Calculated properties

Crystal; System; Functional; Remark; Activation barrier (from the adsorbed state) [eV]; Transition-state energy (relative to the separated reactants) [eV]; Reverse barrier (from the adsorbed products) [eV]
α-cristobalite SiO2(101) with 4.9 single silanols per nm²; "reaction O-H* + InMe2(dmp) → O-InMe(dmp)* + CH4 (first ligand exchange; dmp = 3-dimethylaminopropyl), 1.63 nm² cell"; rev-vdW-DF2//r2SCAN+rVV10; r2SCAN+rVV10 missed its lab check on barriers; 0.55; -0.15; 1.26